[PBEsol on r2SCAN geometries] TiTaN2 (space group I41/amd), substitutional Pt on the Ta site (Pt_Ta), alloy with ordered site occupancies (remark: not checked against measurements): dissolution energy of Pt with elemental bulk Pt and Ta as reference states = 5.08 eV
[DFT-r2SCAN] Ti2CN (space group I41/amd), interstitial Os, an ordered alloy (remark: not checked against measurements): solution energy of Os relative to bulk Os = 10.08 eV